Simulation summary

Formula	Case	Functional	Remark	²H NMR quadrupolar coupling parameter C_Q [MHz]	Electric-field-gradient (EFG) asymmetry η
In-Ga-Zn oxide (amorphous, 1:2:1 metal atomic ratio)	H atom (neighbours Zn at 1.76 Å (which has 3 O), In at 1.99 Å (5 O); nearest O at 2.75 and 2.79 Å) at an O vacancy holding two H (charge +2; as one H on metal and a hydroxyl; the missing O was bonded to 2 In, 1 Ga and 1 Zn; nearest metals Zn at 2.0 Å, In at 2.2 Å, In at 2.3 Å, Ga at 2.5 Å and In at 3.4 Å)	HSE06 on r2SCAN geometries	such values missed their lab check, which had only other elements; a learned potential made the glass; the sign means little, as η is near 1	0.035	0.99
amorphous In-Ga oxide (In:Ga = 1:2)	H atom (neighbours Ga at 1.57 Å (which has 4 O); nearest O at 2.60 and 2.63 Å) at an O vacancy holding two H (charge +2; as one H on metal and a hydroxyl; the missing O was bonded to 3 Ga; nearest metals Ga at 1.8 Å, Ga at 2.3 Å, Ga at 2.7 Å, Ga at 3.0 Å and Ga at 3.0 Å)	DFT (r2SCAN)	such values missed their lab check, which had only other elements; a learned potential made the glass	0.073	0.09
amorphous In-Ga oxide (In:Ga = 2:1)	H atom (neighbours Ga at 1.93 Å (which has 4 O), In at 2.00 Å (5 O), In at 2.23 Å (3 O); nearest O at 2.45 and 2.52 Å) at an O vacancy with one H 2.6 Å away (charge -1; as H on metal; the missing O was bonded to 3 In and 1 Ga; the metals nearest to the vacant site are In at 1.7 Å, Ga at 2.2 Å, In at 2.2 Å, Ga at 2.5 Å and Ga at 3.5 Å)	HSE06 on r2SCAN geometries	such values missed their lab check, which had only other elements; a learned potential made the glass; metals trap two of the electrons, and in HSE06 such forms are almost never as stable as charge +1	0.033	0.80
amorphous In-Ga-Zn oxide (In:Ga:Zn = 3:1:1)	H atom (neighbours In at 1.91 Å (which has 4 O), In at 2.04 Å (5 O); nearest O at 2.72 and 2.77 Å) at an O vacancy holding one H (charge +1; as H on metal; the missing O was bonded to 4 In; nearest metals In at 2.1 Å, In at 2.2 Å, In at 2.6 Å, In at 2.6 Å and In at 3.7 Å)	HSE06 on r2SCAN geometries	such values missed their lab check, which had only other elements; a learned potential made the glass	0.048	0.24
a-InZnO (In:Zn = 2:1)	H atom (of a hydroxyl; nearest O at 0.986 and 1.67 Å; its O has Zn at 1.93 Å (which has 4 O), Zn at 2.19 Å (5 O), In at 2.44 Å (6 O)) at interstitial H (charge -1; as a hydroxyl; nearest metals Zn at 2.5 Å, Zn at 2.6 Å, In at 2.7 Å, In at 2.8 Å and In at 2.9 Å)	DFT (r2SCAN)	such values missed their lab check, which had only other elements; a learned potential made the glass; metals trap two of the electrons, and in HSE06 such forms are almost never as stable as charge +1; includes a lasting rearrangement of the glass	0.222	0.04
amorphous In-Ga oxide (In:Ga = 1:5)	H atom (neighbours Ga at 1.54 Å (which has 4 O); nearest O at 2.47 and 2.50 Å) at interstitial H (charge -1; as H on metal; nearest metals Ga at 1.5 Å, Ga at 2.3 Å, Ga at 2.9 Å, Ga at 3.3 Å and In at 3.4 Å)	DFT (r2SCAN)	such values missed their lab check, which had only other elements; a learned potential made the glass; usually not the lowest form at this charge	0.087	0.12
a-GaZnO (Ga:Zn = 1:5)	H atom (neighbours Zn at 1.67 Å (which has 3 O), Zn at 1.76 Å (3 O); nearest O at 2.90 and 3.04 Å) at an O vacancy holding two H (charge +2; as one H on metal and a hydroxyl; the missing O was bonded to 4 Zn; nearest metals Zn at 1.9 Å, Zn at 1.9 Å, Zn at 2.3 Å, Zn at 2.9 Å and Zn at 3.1 Å)	HSE06 on r2SCAN geometries	such values missed their lab check, which had only other elements; a learned potential made the glass	0.048	0.69
amorphous Ga-Zn oxide (Ga:Zn = 5:1)	H atom (of a hydroxyl; nearest O at 0.970 and 2.23 Å; its O has Ga at 1.87 Å (which has 5 O), Ga at 2.03 Å (4 O)) at interstitial H (charge -1; as a hydroxyl; nearest metals Ga at 2.4 Å, Ga at 2.6 Å, Ga at 2.7 Å, Zn at 3.0 Å and Ga at 3.2 Å)	LAK on r2SCAN geometries	such values missed their lab check, which had only other elements; a learned potential made the glass; metals trap two of the electrons	0.281	0.07
In-Ga-Zn oxide (amorphous, 1:3:2 metal atomic ratio)	H atom (neighbours Ga at 1.55 Å (which has 3 O); nearest O at 2.48 and 2.64 Å) at an O vacancy with one H 3.8 Å away (charge -1; as H on metal; the missing O was bonded to 3 Ga; the metals nearest to the vacant site are Ga at 1.4 Å, In at 2.1 Å, Zn at 2.4 Å, Ga at 3.3 Å and Ga at 3.4 Å)	DFT (r2SCAN)	such values missed their lab check, which had only other elements; a learned potential made the glass; metals trap two of the electrons, and in HSE06 such forms are almost never as stable as charge +1	0.074	0.08
amorphous In-Ga-Zn oxide (In:Ga:Zn = 2:1:2)	H atom (neighbours Ga at 1.71 Å (which has 4 O), Ga at 1.87 Å (4 O); nearest O at 2.45 and 2.65 Å) at an O vacancy holding one H (charge -1; as H on metal; the missing O was bonded to 2 In and 1 Ga; nearest metals Ga at 1.6 Å, In at 1.6 Å, In at 2.8 Å, Ga at 3.2 Å and Zn at 3.5 Å)	DFT (r2SCAN)	such values missed their lab check, which had only other elements; a learned potential made the glass; it may ionize in a larger cell; metals trap two of the electrons, and in HSE06 such forms are almost never as stable as charge +1	0.068	0.09
a-GaZnO (Ga:Zn = 1:2)	H atom (neighbours Zn at 1.66 Å (which has 3 O), Ga at 1.72 Å (5 O); nearest O at 2.53 and 2.60 Å) at interstitial H (charge -1; as H on metal; nearest metals Zn at 1.7 Å, Ga at 1.7 Å, Zn at 2.7 Å, Zn at 3.0 Å and Zn at 3.1 Å)	LAK on r2SCAN geometries	such values missed their lab check, which had only other elements; a learned potential made the glass; usually not the lowest form at this charge	0.076	0.22
non-crystalline Ga2O3	H atom (neighbours Ga at 1.55 Å (which has 3 O); nearest O at 2.30 and 2.65 Å) at an O vacancy holding two H (charge 0; as two H on metals; the missing O was bonded to 3 Ga; nearest metals Ga at 1.7 Å, Ga at 2.1 Å, Ga at 2.9 Å, Ga at 3.2 Å and Ga at 3.5 Å)	HSE06 on r2SCAN geometries	such values missed their lab check, which had only other elements; a learned potential made the glass	0.075	0.13
In-Ga-Zn oxide (amorphous, 1:1:2 metal atomic ratio)	H atom (of a hydroxyl; nearest O at 1.006 and 1.57 Å; its O has Ga at 1.87 Å (which has 4 O), In at 2.16 Å (5 O)) at interstitial H (charge +1; as a hydroxyl; nearest metals Ga at 2.5 Å, Zn at 2.6 Å, Ga at 2.7 Å, In at 2.7 Å and In at 2.8 Å)	DFT (r2SCAN)	such values missed their lab check, which had only other elements; a learned potential made the glass; includes a lasting rearrangement of the glass	0.172	0.09
In-Ga-Zn oxide (amorphous, 2:1:3 metal atomic ratio)	H atom (of a hydroxyl; nearest O at 0.967 and 2.35 Å; its O has In at 2.20 Å (which has 6 O), In at 2.20 Å (5 O), In at 2.48 Å (4 O)) at interstitial H (charge -1; as a hydroxyl; nearest metals In at 2.5 Å, In at 2.5 Å, Zn at 2.9 Å, In at 2.9 Å and Zn at 3.0 Å)	LAK on r2SCAN geometries	such values missed their lab check, which had only other elements; a learned potential made the glass; metals trap two of the electrons, and in HSE06 such forms are almost never as stable as charge +1; includes a lasting rearrangement of the glass	0.302	0.05
a-GaZnO (Ga:Zn = 2:1)	H atom (neighbours Ga at 1.52 Å (which has 3 O); nearest O at 2.58 and 2.83 Å; H at 2.05 Å) at an O vacancy holding two H (charge 0; as two H on metals; the missing O was bonded to 3 Ga; nearest metals Ga at 1.8 Å, Ga at 2.1 Å, Ga at 2.2 Å, Zn at 3.4 Å and Ga at 3.5 Å)	LAK on r2SCAN geometries	such values missed their lab check, which had only other elements; a learned potential made the glass	0.089	0.03
amorphous In-Ga-Zn oxide (In:Ga:Zn = 1:4:1)	H atom (neighbours Ga at 1.60 Å (which has 4 O); nearest O at 2.68 and 2.69 Å) at an O vacancy holding one H (charge +1; as H on metal; the missing O was bonded to 2 Ga; nearest metals Ga at 1.8 Å, Ga at 2.4 Å, Zn at 2.7 Å, Ga at 2.9 Å and Zn at 3.0 Å)	LAK on r2SCAN geometries	such values missed their lab check, which had only other elements; a learned potential made the glass	0.068	0.07